{"formula": "SnPb3Se4", "sg": "Cmmm", "case": "+0.75% biaxial strain in the (001) plane", "xc": "PBE", "lattice constant a [Å]": 8.796, "lattice constant b [Å]": 12.42, "lattice constant c [Å]": 4.334, "density [g/cm³]": 7.406, "mean distance to the nearest neighbour [Å]": 3.076, "shortest distance from Se to its first shell of neighbours [Å]": 3.055}